Computed values

We ran RPBE//rev-vdW-DF2 on AlI3 adsorbed on Al/Sc-terminated Al3Sc(111) precovered with 2.5 (MeCp) per nm² (2.03 nm² cell) (remark: the same calculation in rev-vdW-DF2 missed its lab check on clean surfaces; the surface itself rearranges; it may split as it lands; may include a further rebuilding of the surface; the clean surface's cell may differ in width) and found that its shift in adsorption energy vs. the clean surface (positive if weaker) is 1.70 eV.
We ran r²SCAN+rVV10//rev-vdW-DF2 on atomic H adsorbed on Al-terminated θ-CuAl2(001) precovered with 10.9 H per nm² (slab area 1.83 × 10⁻¹⁴ cm² per cell) (remark: the same calculation in rev-vdW-DF2 missed its lab check on clean surfaces; the clean surface's cell may differ in width) and found that its shift in adsorption energy vs. the clean surface (positive if weaker) is 0.30 eV.
We ran r²SCAN+rVV10//rev-vdW-DF2 on TiBr4* on Al-terminated Al3Ti(110) precovered with 17.1 Al*/nm² (slab area 1.4 × 10⁻¹⁴ cm² per cell) (remark: the same calculation in rev-vdW-DF2 missed its lab check on clean surfaces; may include the slab's own magnetism; the program warned about an electronic state; it binds differently on the clean surface) and found that its shift in adsorption energy vs. the clean surface (positive if weaker) is 1.80 eV.
When Rh(acac)(cod) adsorbed on Rh(111) precovered with 23.5 B per nm² (1.57 nm² cell, acac: acetylacetonate, cod: 1,5-cyclooctadiene) is calculated with r²SCAN+rVV10//rev-vdW-DF2 (remark: the same calculation in rev-vdW-DF2 missed its lab check on clean surfaces; the surface itself rearranges; an adsorbed state may be short-lived; the layer has a lower arrangement that the search missed; the search may have missed a lower arrangement of the layer; the slab's lower magnetic state isn't used; it binds differently on the clean surface), the shift in adsorption energy vs. the clean surface (positive if weaker) is 0.61 eV.
When SiH3SiH2 adsorbed on Co-precovered (5.4 nm⁻²) Si-terminated CoSi2(111) (slab area 1.12 × 10⁻¹⁴ cm² per cell) is calculated with RPBE//rev-vdW-DF2 (remark: the same calculation in rev-vdW-DF2 missed its lab check on clean surfaces; a bond is so stretched that an adsorbate may be little more than its pieces), the shift in adsorption energy vs. the clean surface (positive if weaker) is -1.52 eV.
We ran rev-vdW-DF2 on Mo((CH3)3CN)2(N(CH3)2)2 adsorbed on Si-terminated tetragonal MoSi2(112) precovered with 3.6 I per nm² (1.65 nm² cell) (remark: this method missed its lab check on clean surfaces; it binds differently on the clean surface) and found that its shift in adsorption energy vs. the clean surface (positive if weaker) is 0.45 eV.
We ran r²SCAN+rVV10//rev-vdW-DF2 on NO adsorbed on Ru(0001) precovered with 1.3 dmpd per nm² (1.59 nm² cell, dmpd: 2,4-dimethylpentadienyl) (remark: the same calculation in rev-vdW-DF2 missed its lab check on clean surfaces; the clean surface's cell may differ in width) and found that its shift in adsorption energy vs. the clean surface (positive if weaker) is -0.15 eV.
We ran rev-vdW-DF2 on CH2CH2OH adsorbed on the Mo(110) surface with 2.3 preadsorbed Cp ligands per nm² (slab area 1.75 × 10⁻¹⁴ cm² per cell) (remark: this method missed its lab check on clean surfaces; the clean surface was searched harder than the layer; the clean surface's cell may differ in width) and found that its shift in adsorption energy vs. the clean surface (positive if weaker) is 0.33 eV.